low-density a-InGaZnO4 (ρ = 4.75 g/cm³), In atom (with a share of the trapped electrons; neighbours O at 2.14, 2.17, 2.19 and 2.54 Å; nearest metal Ga at 2.62 Å; 1.91 Å from the defect) at an O vacancy (charge 0; the missing O was bonded to 2 In and 1 Ga; nearest metals Ga at 1.9 Å, In at 1.9 Å, In at 2.4 Å, Zn at 3.3 Å and Zn at 3.4 Å) by LAK ΔSCF on r²SCAN geometries (remark: not checked against measurements; a learned potential made the glass; the structure isn't a minimum in HSE06) => core-level In 3d binding-energy shift (relative to its element's mean in the defect-free film) 0.14 eV